{"compound": "1T-chromium diselenide", "method": "r2SCAN+U+rVV10", "net moment [μB per atom]": 0.80}
{"compound": "tetragonal ZnCa4O5", "space_group": "No. 79", "method": "an optimally tuned hybrid (PBE-based)", "tuned share of exact exchange at short range [%]": 26.7, "spread of the Wannier function that it's tuned on [Å²]": 1.20}